DFT results

Within r²SCAN, the (21-31) surface of HfTi2 in P6/mmm is found to have an electron work function of 3.4 eV.

The (20-1) surface of Hg3Sb2As4 in C2/c was studied in r²SCAN+rVV10, where its electron work function equals 4.7 eV.